Relaxed structures from a DFT study of interstitial O near the interface of Al2O3 on Al0.25Ga0.75N(0001)

They can include metastable forms and reference structures, such as a clean host or a free molecule. Learned potentials proposed many of the starting structures, and made any amorphous part.

A periodic cell (Al71Ga56H4N75O80, charge +2, net moment 2 μB), relaxed in HSE06:
286
Lattice="11.4785 0 0 -0.4415 11.47 0 -0.3357 -0.4538 23.5157" pbc="T T T"
N 3.481 0.89 0.018
N 8.717 2.408 0.134
N 5.549 3.178 0.058
N 2.527 4 0.125
N 10.94 4.793 0.109
N 0.8 10.097 0.062
N 0.346 1.691 0.218
N 4.711 6.287 0.205
N 6.92 8.617 0.178
N 6.527 0.176 0.334
Ga 7.331 3.772 0.322
N 1.733 7.079 0.279
N 10.043 7.86 0.308
N 3.942 9.33 0.252
N 9.114 10.933 0.322
Al 5.156 1.457 0.72
Ga 2.18 2.181 0.715
Ga 10.465 3.016 0.733
Ga 6.529 6.793 0.74
Ga 2.561 10.621 0.744
Ga 4.314 4.47 0.765
Ga 1.214 5.255 0.787
Ga 9.575 6.021 0.757
Al 3.484 7.574 0.837
Ga 0.359 8.358 0.833
Ga 10.957 11.337 0.797
Al 8.278 0.717 0.861
Ga 8.667 9.099 0.876
Al 5.653 9.843 0.851
N 7.489 4.209 2.319
N 5.118 1.34 2.684
N 2.154 2.164 2.707
N 10.512 2.956 2.73
N 4.307 4.48 2.746
N 9.658 6.058 2.737
N 6.487 6.882 2.717
N 3.394 7.544 2.733
N 5.635 9.907 2.745
N 2.534 10.643 2.715
N 8.255 0.597 2.771
N 1.219 5.295 2.754
N 0.408 8.31 2.783
N 8.725 9.061 2.805
N 10.948 11.362 2.753
N 7.314 3.265 3.135
Al 6.48 0.169 3.345
Al 3.398 0.88 3.342
Ga 2.512 3.98 3.348
Ga 3.851 9.351 3.342
Ga 0.396 1.673 3.357
Ga 8.914 2.233 3.42
Ga 5.373 3.069 3.449
Ga 10.94 4.755 3.384
Ga 7.897 5.818 3.385
Ga 4.746 6.285 3.359
Al 1.679 7.037 3.37
Ga 10.112 7.833 3.376
Ga 6.932 8.64 3.402
Ga 0.81 10.102 3.398
Ga 9.193 10.819 3.388
N 6.518 0.185 5.25
N 3.387 0.879 5.263
N 0.296 1.705 5.315
N 2.52 3.965 5.301
N 10.899 4.683 5.342
N 7.808 5.542 5.288
N 4.788 6.302 5.315
N 1.653 7.021 5.272
N 10.033 7.824 5.329
N 3.83 9.377 5.296
N 0.815 10.113 5.345
N 9.173 10.823 5.347
O 8.845 2.422 5.377
N 5.581 3.184 5.355
N 6.984 8.562 5.354
Ga 7.321 3.787 5.924
Ga 4.268 4.521 5.936
Ga 9.614 6.024 5.948
Al 6.507 6.816 5.927
Ga 3.415 7.574 5.924
Al 8.736 9.058 5.946
Ga 5.61 9.846 5.93
Al 2.537 10.612 5.94
Ga -0.083 -0.101 5.986
Ga 8.253 0.534 6.004
Ga 5.14 1.384 5.964
Ga 2.091 2.179 5.966
Al 10.558 2.954 5.998
Ga 1.21 5.249 5.964
Ga 0.347 8.315 5.952
N 7.44 3.685 7.835
N 6.531 6.795 7.8
N 8.75 9.09 7.832
N 2.561 10.596 7.833
N -0.061 -0.061 7.93
N 8.28 0.694 7.901
N 5.15 1.425 7.887
N 2.05 2.217 7.931
N 10.491 2.893 7.867
N 4.258 4.492 7.856
N 1.241 5.215 7.928
N 9.612 6.002 7.87
N 3.428 7.613 7.869
N 0.343 8.304 7.891
N 5.582 9.867 7.866
Ga 4.752 6.297 8.437
Ga 6.486 0.174 8.544
Ga 3.378 0.905 8.541
Al 8.745 2.44 8.48
Ga 5.613 3.223 8.456
Al 2.56 3.96 8.505
Ga 10.904 4.716 8.533
Ga 7.839 5.52 8.487
Ga 1.676 7.045 8.524
Ga 10.057 7.786 8.527
Ga 6.96 8.609 8.458
Al 3.85 9.368 8.485
Ga 9.205 10.865 8.535
Al 0.329 1.674 8.572
Ga 0.808 10.079 8.558
N 8.772 2.465 10.346
N 4.768 6.274 10.344
N 5.605 3.263 10.377
N 2.648 3.971 10.402
N 7.808 5.527 10.42
N 6.936 8.69 10.38
N 3.852 9.407 10.373
N 6.46 0.198 10.484
N 3.36 0.884 10.495
N 0.298 1.674 10.506
N 10.873 4.691 10.485
N 1.692 7.022 10.486
N 10.059 7.752 10.461
N 0.846 10.035 10.511
N 9.212 10.875 10.463
Ga 7.402 3.71 10.936
Ga 1.234 5.195 10.909
Ga 5.117 1.508 11.047
Al 4.382 4.555 10.998
Ga 6.5 6.858 10.979
Ga 3.493 7.591 10.989
Ga 8.744 9.097 11.022
Al 5.59 9.896 11.007
Ga 8.281 0.681 11.08
Ga 2.079 2.224 11.092
Al 10.454 2.926 11.06
Al 2.55 10.591 11.127
Ga -0.06 -0.193 11.207
Ga 9.536 6.005 11.19
Ga 0.338 8.247 11.164
H 8.332 0.715 12.615
O 1.162 4.989 12.729
O 6.609 7.348 12.733
O 5.33 9.902 12.738
O 4.732 2.025 12.848
O 7.337 3.357 12.754
O 4.749 4.761 12.752
O 3.883 7.472 12.782
O 9.076 8.952 12.833
O 10.402 2.977 12.876
O 2.589 10.777 12.913
O 1.87 2.426 13
O 9.006 6.106 13.01
O -0.241 10.724 13.001
O 0.241 7.867 13.052
Al 5.691 3.381 13.634
Al 8.164 7.643 13.575
Al 0.505 3.569 13.683
Al 5.327 8.29 13.708
Al 8.755 2.845 13.764
Al 4.002 6.032 13.808
Al 0.846 6.371 13.797
Al 4.161 10.732 13.843
Al 3.321 2.159 13.992
Al 10.581 9.186 13.965
Al 1.142 11.147 14.201
O 8.701 1.274 14.631
O -0.357 5.344 14.598
O 2.418 6.165 14.657
O 5.554 0.399 14.813
O 4.154 3.532 14.839
Al 9.342 5.7 14.799
O 6.973 8.562 14.761
O 5.114 6.776 14.92
O 4.246 9.302 14.871
O 3.11 0.675 14.989
O 9.609 7.596 14.987
O 0.447 0.789 15.086
O 6.704 2.91 15.08
O 9.034 3.952 15.058
O 0.749 9.636 15.124
O 9.482 10.189 15.126
Al 10.173 0.439 15.277
Al 7.053 1.082 15.435
O 0.849 3.346 15.411
O 7.536 5.857 15.527
Al 8.008 9.545 15.848
Al 6.519 7.237 16.012
Al 7.509 4.142 16.176
Al 4.526 0.748 16.348
Al -0.109 4.739 16.333
Al 2.364 6.346 16.426
O 7.279 11.016 16.416
Al 0.549 1.93 16.562
Al 4.353 3.858 16.58
Al 4.034 9.027 16.558
O 2.522 8.096 16.742
O 10.314 1.278 16.8
O 9.758 5.691 16.816
Al 0.996 9.103 16.773
O 0.749 6.137 16.877
Al 9.653 7.473 16.901
O 6.154 1.343 17.03
O 7.996 8.172 16.983
O 3.814 2.261 17.113
O 5.931 4.427 17.209
O 5.315 7.949 17.224
O 3.273 5.107 17.298
O 10.814 8.772 17.301
O 3.957 10.66 17.299
O -0.209 3.414 17.561
O 8.489 3.712 17.671
Al 7.163 0.299 17.928
O 1.521 1.345 18.018
Al 9.608 2.394 17.956
O 1.57 9.806 18.362
Al 9.091 5.255 18.542
O 8.478 1.118 18.665
Al 3.21 2.217 18.766
O 9.734 7.107 18.861
Al 5.061 7.593 18.941
Al 5.882 4.564 19.014
Al 10.284 9.213 18.965
Al 1.524 -0.089 19.104
O 5.9 10.726 19.092
O 2.1 3.595 19.226
Al 2.923 5.223 19.235
O 8.69 10.025 19.223
Al 4.084 10.575 19.205
O -0.627 10.926 19.172
Al 0.275 3.359 19.338
O 4.646 5.929 19.308
O 3.74 8.739 19.279
O 1.685 6.566 19.362
Al 9.85 0.389 19.545
O 3.395 0.528 19.475
O 10.547 2.067 19.489
O 4.785 3.2 19.497
O 10.639 4.838 19.521
O 7.518 5.146 19.546
Al 1.943 8.37 19.523
Al -0.177 6.577 19.687
Al 7.105 9.624 19.718
O 6.475 8.04 19.812
O 0.115 8.434 19.957
O 1.579 -0.339 21.021
O 0.541 3.517 21.229
O 3.043 5.036 21.176
O 3.984 10.539 21.2
O 9.3 0.532 21.282
O 6.709 2.042 21.273
Al 5.19 2.869 21.312
O 2.041 8.591 21.348
O 3.409 2.206 21.429
O 5.789 4.678 21.409
Al 7.591 5.1 21.433
Al 3.181 0.378 21.532
O 8.922 3.78 21.456
O 10.82 6.296 21.46
O 7.225 9.702 21.494
O 8.026 6.893 21.558
O 4.821 7.559 21.612
O 10.028 9.216 21.626
Al 0.472 9.524 21.615
Al 8.36 2.038 21.708
Al 2.236 3.554 21.741
Al 10.586 4.474 21.674
Al 6.619 8.017 21.735
Al 4.466 5.813 21.836
Al 3.665 8.925 21.889
Al 9.634 7.48 21.989
Al 8.747 10.401 22.01
H 0.006 1.217 22.713
H 6.219 -0.297 22.824
H 1.368 6.649 22.775
N 7.516 5.12 23.477

A periodic cell (Al71Ga56H4N75O80, charge +1, net moment 1 μB), relaxed in HSE06:
286
Lattice="11.4785 0 0 -0.4415 11.47 0 -0.3357 -0.4538 23.5157" pbc="T T T"
N 2.5 3.994 0.101
N 10.939 4.799 0.108
N 7.837 5.494 0.068
N 0.792 10.087 0.058
N 0.35 1.674 0.194
N 8.725 2.407 0.152
N 4.711 6.288 0.208
N 6.916 8.588 0.199
N 6.537 0.171 0.333
N 1.736 7.083 0.28
N 10.035 7.847 0.322
N 3.946 9.331 0.254
N 9.105 10.927 0.338
Ga 7.279 3.701 0.505
Al 5.142 1.442 0.693
Ga 2.178 2.174 0.704
Ga 10.489 3.011 0.727
Ga 4.28 4.467 0.738
Ga 2.555 10.614 0.745
Ga 1.21 5.261 0.789
Ga 9.567 6.005 0.794
Ga 6.536 6.754 0.784
Al 3.489 7.575 0.845
Ga 0.354 8.351 0.84
Ga 10.954 11.333 0.8
Al 8.283 0.733 0.884
Ga 8.662 9.091 0.894
Al 5.661 9.836 0.86
N 6.911 3.578 2.431
N 5.105 1.317 2.651
N 2.177 2.161 2.692
N 10.63 2.961 2.701
N 4.194 4.526 2.704
N 1.209 5.326 2.749
N 3.41 7.563 2.737
N 2.535 10.641 2.712
N 8.263 0.707 2.789
N 9.672 6.076 2.752
N 6.536 6.789 2.753
N 0.413 8.319 2.785
N 8.725 9.088 2.819
N 5.666 9.903 2.752
N 10.952 11.363 2.752
Al 6.494 0.198 3.336
Al 3.41 0.88 3.333
Ga 5.316 3.114 3.321
Ga 2.47 3.991 3.342
Ga 3.869 9.366 3.343
Ga 0.434 1.666 3.354
Ga 8.984 2.362 3.399
N 7.798 3.804 3.429
Ga 10.949 4.768 3.382
Ga 4.75 6.276 3.356
Al 1.689 7.052 3.37
Ga 10.114 7.848 3.384
Ga 6.945 8.597 3.41
Ga 0.813 10.106 3.399
Ga 9.18 10.865 3.391
Ga 7.959 5.725 3.484
N 6.536 0.21 5.24
N 5.562 3.206 5.243
N 3.402 0.887 5.254
N 0.332 1.711 5.314
N 2.517 3.979 5.296
N 10.907 4.698 5.346
N 4.8 6.321 5.315
N 1.667 7.037 5.273
N 10.059 7.854 5.338
N 3.844 9.395 5.297
N 0.833 10.129 5.346
N 9.19 10.834 5.347
O 8.938 2.375 5.395
N 7.845 5.67 5.403
N 6.989 8.596 5.362
Ga 7.346 3.817 5.709
Ga 5.161 1.427 5.916
Ga 4.283 4.528 5.901
Ga 3.429 7.589 5.919
Al 8.747 9.078 5.943
Ga 5.625 9.882 5.921
Al 2.554 10.629 5.935
Ga -0.069 -0.087 5.979
Ga 8.281 0.573 5.983
Ga 2.114 2.19 5.957
Al 10.591 2.958 6
Ga 1.218 5.263 5.962
Ga 9.646 6.061 5.979
Al 6.513 6.861 5.953
Ga 0.365 8.336 5.952
N 7.452 3.697 7.732
N 4.273 4.504 7.83
N 6.527 6.828 7.824
N 8.762 9.106 7.835
N 2.574 10.613 7.831
N -0.047 -0.047 7.929
N 8.295 0.707 7.892
N 5.165 1.45 7.852
N 2.066 2.231 7.927
N 10.518 2.909 7.871
N 1.259 5.231 7.93
N 9.642 6.023 7.897
N 3.436 7.631 7.869
N 0.357 8.322 7.896
N 5.592 9.89 7.864
Al 8.747 2.471 8.432
Ga 5.653 3.248 8.405
Ga 7.844 5.515 8.431
Ga 4.756 6.308 8.428
Ga 6.498 0.2 8.52
Ga 3.402 0.926 8.523
Al 2.58 3.974 8.49
Ga 10.923 4.728 8.534
Ga 1.687 7.06 8.521
Ga 10.07 7.807 8.532
Ga 6.969 8.633 8.457
Al 3.863 9.384 8.478
Ga 9.214 10.885 8.524
Al 0.344 1.688 8.565
Ga 0.822 10.097 8.553
N 8.778 2.488 10.313
N 5.618 3.279 10.346
N 4.772 6.284 10.339
N 2.66 3.983 10.394
N 7.817 5.536 10.389
N 6.947 8.709 10.382
N 3.863 9.42 10.37
N 6.47 0.215 10.47
N 3.374 0.898 10.483
N 0.309 1.686 10.502
N 10.887 4.703 10.488
N 1.701 7.034 10.488
N 10.069 7.77 10.468
N 0.859 10.049 10.511
N 9.222 10.892 10.459
Ga 7.41 3.726 10.916
Ga 1.247 5.205 10.906
Ga 5.13 1.528 11.025
Al 10.459 2.937 11.044
Al 4.395 4.564 10.983
Ga 6.513 6.868 10.954
Ga 3.503 7.603 10.981
Ga 8.753 9.116 11.019
Al 5.602 9.914 10.998
Ga 8.291 0.709 11.051
Ga 2.091 2.236 11.079
Al 2.563 10.607 11.119
Ga -0.05 -0.179 11.2
Ga 9.54 6.014 11.169
Ga 0.349 8.26 11.163
H 8.348 0.764 12.588
O 7.337 3.366 12.741
O 4.746 4.761 12.747
O 1.165 4.989 12.728
O 6.615 7.347 12.718
O 5.344 9.907 12.732
O 4.739 2.032 12.836
O 3.888 7.48 12.777
O 9.08 8.961 12.833
O 10.402 2.975 12.866
O 2.6 10.789 12.911
O 1.877 2.428 12.993
O 9.007 6.108 12.999
O -0.233 10.727 12.996
O 0.245 7.872 13.056
Al 5.694 3.385 13.627
Al 8.169 7.644 13.561
Al 8.753 2.84 13.75
Al 0.506 3.565 13.673
Al 5.337 8.288 13.696
Al 4.002 6.037 13.798
Al 0.843 6.369 13.795
Al 4.172 10.727 13.835
Al 3.329 2.159 13.984
Al 10.586 9.192 13.958
Al 1.145 11.154 14.2
O 8.694 1.269 14.623
O -0.364 5.344 14.592
O 2.42 6.165 14.65
O 5.543 0.404 14.811
O 4.158 3.524 14.845
Al 9.335 5.696 14.789
O 6.976 8.556 14.752
O 5.117 6.774 14.911
O 4.256 9.3 14.866
O 3.1 0.688 14.996
O 9.028 3.948 15.048
O 9.601 7.591 14.985
O 0.442 0.794 15.076
O 6.703 2.906 15.075
O 0.75 9.643 15.124
O 9.485 10.188 15.124
Al 10.17 0.441 15.268
Al 7.047 1.078 15.432
O 0.843 3.347 15.405
O 7.529 5.846 15.529
Al 8.011 9.538 15.84
Al 6.519 7.233 16.007
Al 7.504 4.134 16.177
Al -0.117 4.737 16.328
Al 4.515 0.75 16.353
Al 2.362 6.343 16.419
O 7.271 11.004 16.404
Al 0.547 1.929 16.561
Al 4.35 3.851 16.589
Al 4.035 9.021 16.552
O 2.521 8.093 16.729
O 10.309 1.282 16.786
O 9.751 5.684 16.818
Al 0.992 9.095 16.77
O 0.744 6.14 16.859
Al 9.647 7.464 16.901
O 6.152 1.331 17.03
O 7.992 8.168 16.977
O 3.814 2.258 17.138
O 5.929 4.41 17.225
O 5.314 7.94 17.222
O 3.268 5.106 17.293
O 10.809 8.764 17.298
O 3.955 10.652 17.294
O -0.211 3.412 17.556
O 8.487 3.701 17.667
Al 7.158 0.279 17.925
O 1.505 1.336 18.012
Al 9.602 2.381 17.953
O 1.561 9.795 18.358
Al 9.079 5.243 18.55
O 8.478 1.098 18.651
Al 3.239 2.224 18.811
O 9.723 7.109 18.861
Al 5.063 7.58 18.942
Al 5.881 4.544 19.041
Al 10.273 9.204 18.965
Al 1.512 -0.095 19.093
O 5.896 10.704 19.089
O 2.095 3.595 19.223
Al 2.918 5.221 19.239
O 8.678 10.012 19.23
Al 4.077 10.561 19.204
O -0.642 10.919 19.164
Al 0.266 3.356 19.334
O 4.642 5.918 19.306
O 3.736 8.725 19.267
O 1.674 6.562 19.357
O 3.387 0.508 19.462
O 10.539 2.06 19.484
O 4.78 3.19 19.529
O 10.631 4.838 19.509
Al 1.937 8.363 19.525
Al 9.838 0.383 19.557
O 7.52 5.122 19.565
Al -0.191 6.573 19.691
Al 7.098 9.605 19.733
O 6.48 8.016 19.818
O 0.107 8.43 19.959
O 1.564 -0.358 21.008
O 6.706 2.019 21.247
O 0.524 3.519 21.215
O 3.036 5.035 21.177
O 3.973 10.526 21.189
O 9.282 0.522 21.29
O 2.037 8.581 21.348
O 3.36 2.187 21.389
Al 5.189 2.848 21.387
O 5.785 4.679 21.422
Al 3.16 0.363 21.523
O 8.919 3.769 21.472
Al 7.578 5.05 21.479
O 10.805 6.291 21.458
O 7.219 9.674 21.508
O 8.005 6.841 21.608
O 4.812 7.554 21.609
O 10.009 9.197 21.632
Al 0.461 9.51 21.617
Al 8.337 2.035 21.748
Al 2.218 3.548 21.725
Al 10.577 4.47 21.689
Al 4.461 5.808 21.846
Al 6.61 7.989 21.757
Al 3.66 8.919 21.896
Al 9.616 7.461 22.008
Al 8.734 10.392 22.026
H 0.015 1.19 22.69
H 6.251 -0.31 22.825
H 1.377 6.657 22.776
N 3.132 0.419 23.512
N 5.164 2.709 23.483

A periodic cell (Al71Ga56H4N75O80, charge +1, net moment 1 μB), relaxed in HSE06:
286
Lattice="11.4785 0 0 -0.4415 11.47 0 -0.3357 -0.4538 23.5157" pbc="T T T"
N 3.495 0.888 0.013
N 5.544 3.199 0.058
N 2.503 4.003 0.105
N 10.932 4.788 0.111
N 7.817 5.515 0.073
N 0.803 10.086 0.061
N 0.364 1.671 0.195
N 8.712 2.413 0.211
N 4.691 6.307 0.194
N 6.912 8.615 0.178
N 3.945 9.338 0.249
N 6.54 0.183 0.332
N 1.723 7.081 0.277
N 10.033 7.836 0.321
N 9.121 10.916 0.325
Ga 7.31 3.741 0.642
Al 5.17 1.473 0.72
Ga 2.193 2.182 0.707
Ga 10.499 2.997 0.739
Ga 4.278 4.492 0.747
Ga 2.564 10.627 0.748
Ga 1.199 5.259 0.793
Ga 9.554 5.995 0.79
Ga 6.508 6.795 0.76
Al 3.47 7.588 0.838
Ga 0.347 8.35 0.841
Ga 10.963 11.328 0.799
Al 8.294 0.703 0.885
Ga 8.661 9.084 0.884
Al 5.656 9.855 0.856
N 5.185 1.42 2.676
N 2.207 2.169 2.69
N 10.651 2.92 2.704
N 7.088 3.987 2.663
N 4.186 4.562 2.706
N 6.447 6.908 2.717
N 3.366 7.587 2.729
N 5.644 9.944 2.747
N 2.552 10.673 2.714
N 8.297 0.582 2.773
N 1.177 5.316 2.754
N 9.578 5.992 2.755
N 0.381 8.302 2.786
N 8.722 9.04 2.806
N 10.969 11.347 2.751
Al 3.463 0.915 3.335
Ga 5.387 3.233 3.337
Ga 2.468 3.999 3.346
Ga 3.863 9.378 3.343
Al 6.518 0.215 3.35
Ga 0.481 1.643 3.36
Ga 9.09 2.161 3.429
Ga 10.913 4.73 3.39
Ga 7.784 5.736 3.383
Ga 4.707 6.32 3.351
Al 1.662 7.045 3.37
Ga 10.079 7.781 3.377
Ga 6.924 8.647 3.409
Ga 0.828 10.092 3.397
Ga 9.217 10.785 3.396
N 7.791 3.411 3.669
N 6.554 0.21 5.251
N 3.426 0.882 5.252
N 0.377 1.682 5.316
N 5.528 3.231 5.27
N 2.505 3.978 5.298
N 10.892 4.663 5.347
N 7.79 5.653 5.312
N 4.777 6.332 5.308
N 1.655 7.024 5.272
N 10.047 7.812 5.329
N 3.846 9.392 5.296
N 0.844 10.105 5.342
N 9.214 10.781 5.349
O 9.049 2.228 5.426
N 6.982 8.597 5.359
Ga 7.336 3.802 5.699
Ga 5.177 1.433 5.915
Ga 4.261 4.543 5.91
Ga 9.602 6.017 5.937
Al 6.495 6.857 5.931
Ga 3.413 7.592 5.92
Ga 0.351 8.316 5.946
Al 8.749 9.044 5.944
Ga 5.623 9.883 5.925
Al 2.56 10.626 5.932
Ga -0.055 -0.11 5.979
Ga 8.31 0.525 5.998
Ga 2.139 2.182 5.961
Al 10.623 2.913 6.008
Ga 1.199 5.253 5.96
N 7.465 3.678 7.712
N 4.27 4.502 7.838
N 6.528 6.812 7.805
N 8.763 9.085 7.834
N 2.576 10.606 7.83
N -0.042 -0.062 7.929
N 8.302 0.679 7.905
N 5.174 1.44 7.854
N 2.077 2.222 7.93
N 10.534 2.892 7.879
N 1.254 5.222 7.929
N 9.627 6.001 7.865
N 3.431 7.626 7.869
N 0.352 8.309 7.89
N 5.592 9.879 7.867
Al 8.759 2.449 8.421
Ga 5.655 3.24 8.395
Ga 7.841 5.5 8.425
Ga 4.756 6.304 8.424
Ga 6.504 0.188 8.523
Ga 3.41 0.917 8.523
Al 2.578 3.967 8.493
Ga 10.917 4.716 8.523
Ga 1.683 7.049 8.518
Ga 10.066 7.781 8.519
Ga 6.969 8.618 8.452
Al 3.862 9.377 8.479
Ga 9.222 10.863 8.528
Al 0.356 1.672 8.569
Ga 0.825 10.082 8.551
N 8.781 2.478 10.305
N 5.622 3.272 10.338
N 4.775 6.28 10.336
N 2.661 3.976 10.396
N 7.816 5.525 10.382
N 6.949 8.698 10.378
N 3.864 9.412 10.371
N 6.473 0.206 10.474
N 3.378 0.889 10.485
N 0.315 1.674 10.505
N 10.885 4.695 10.481
N 1.702 7.025 10.485
N 10.069 7.754 10.459
N 0.862 10.037 10.51
N 9.228 10.878 10.461
Ga 7.414 3.714 10.909
Ga 1.245 5.197 10.902
Ga 8.297 0.698 11.047
Ga 5.135 1.521 11.022
Al 10.461 2.928 11.038
Al 4.398 4.558 10.977
Ga 6.515 6.859 10.953
Ga 3.503 7.595 10.98
Ga 8.756 9.101 11.013
Al 5.604 9.904 10.996
Ga 2.095 2.228 11.079
Al 2.564 10.598 11.12
Ga -0.046 -0.19 11.2
Ga 9.539 6.002 11.167
Ga 0.348 8.249 11.158
H 8.36 0.762 12.584
O 7.342 3.361 12.737
O 4.752 4.759 12.74
O 1.165 4.986 12.726
O 6.616 7.34 12.717
O 5.346 9.898 12.732
O 4.742 2.032 12.833
O 3.889 7.473 12.776
O 9.083 8.953 12.829
O 10.406 2.973 12.861
O 2.603 10.784 12.912
O 1.88 2.425 12.993
O 9.009 6.104 12.997
O -0.229 10.722 12.997
O 0.246 7.868 13.053
Al 5.699 3.385 13.621
Al 8.17 7.639 13.559
Al 8.759 2.839 13.745
Al 0.509 3.561 13.671
Al 5.337 8.281 13.695
Al 4.004 6.029 13.797
Al 0.844 6.366 13.792
Al 4.177 10.72 13.833
Al 3.333 2.16 13.982
Al 10.588 9.188 13.955
Al 1.148 11.152 14.2
O 8.697 1.27 14.622
O -0.361 5.344 14.593
O 2.421 6.164 14.65
O 5.547 0.399 14.807
O 4.158 3.531 14.838
Al 9.338 5.696 14.79
O 6.978 8.552 14.751
O 5.118 6.768 14.91
O 4.258 9.296 14.867
O 3.104 0.689 14.995
O 9.03 3.946 15.046
O 9.604 7.59 14.986
O 0.445 0.791 15.076
O 6.703 2.907 15.072
O 0.753 9.642 15.126
O 9.487 10.187 15.12
Al 10.172 0.439 15.267
Al 7.05 1.078 15.428
O 0.843 3.346 15.403
O 7.533 5.847 15.527
Al 8.014 9.536 15.838
Al 6.52 7.231 16.006
Al 7.508 4.133 16.174
Al 4.519 0.75 16.347
Al -0.116 4.736 16.328
Al 2.362 6.345 16.419
O 7.276 11.005 16.403
Al 0.55 1.928 16.56
Al 4.354 3.857 16.582
Al 4.035 9.023 16.555
O 2.519 8.096 16.735
O 10.312 1.282 16.786
O 9.753 5.683 16.818
Al 0.992 9.101 16.774
O 0.745 6.139 16.861
Al 9.65 7.464 16.906
O 6.156 1.332 17.025
O 7.993 8.168 16.978
O 3.82 2.262 17.129
O 5.932 4.414 17.221
O 5.314 7.939 17.22
O 3.27 5.107 17.293
O 10.808 8.77 17.304
O 3.953 10.657 17.294
O -0.206 3.412 17.558
O 8.488 3.702 17.666
Al 7.164 0.283 17.921
O 1.513 1.335 18.01
Al 9.606 2.383 17.953
O 1.561 9.803 18.363
Al 9.079 5.242 18.554
O 8.481 1.102 18.653
Al 3.247 2.227 18.798
O 9.723 7.101 18.862
Al 5.064 7.583 18.941
Al 5.884 4.545 19.036
Al 10.281 9.217 18.972
Al 1.519 -0.087 19.104
O 5.899 10.707 19.082
O 2.101 3.59 19.227
Al 2.919 5.221 19.237
O 8.685 10.021 19.232
Al 4.081 10.568 19.205
O -0.637 10.93 19.19
Al 0.27 3.356 19.335
O 4.645 5.919 19.306
O 3.738 8.73 19.263
O 1.675 6.561 19.354
O 3.394 0.523 19.472
O 10.543 2.063 19.485
O 4.787 3.19 19.528
O 10.629 4.832 19.516
Al 1.939 8.364 19.522
Al 9.838 0.396 19.572
O 7.519 5.115 19.574
Al -0.191 6.571 19.692
Al 7.103 9.609 19.722
O 6.486 8.02 19.809
O 0.111 8.428 19.958
O 1.581 -0.349 21.022
O 0.529 3.516 21.219
O 3.032 5.04 21.17
O 3.982 10.53 21.188
O 9.278 0.537 21.309
O 6.692 1.998 21.276
O 2.043 8.583 21.343
O 3.396 2.203 21.429
Al 5.201 2.862 21.395
O 5.777 4.678 21.43
Al 3.182 0.373 21.535
O 8.907 3.763 21.494
Al 7.57 5.05 21.497
O 10.805 6.284 21.459
O 7.225 9.682 21.495
O 8.003 6.843 21.607
O 4.815 7.561 21.597
O 10.017 9.193 21.63
Al 0.47 9.513 21.62
Al 2.224 3.554 21.73
Al 10.574 4.461 21.69
Al 6.613 8 21.745
Al 8.316 2.038 21.795
Al 4.454 5.818 21.836
Al 3.664 8.924 21.892
Al 9.617 7.456 22.007
Al 8.741 10.39 22.016
H 0.031 1.186 22.691
H 6.241 -0.284 22.823
H 1.359 6.648 22.773
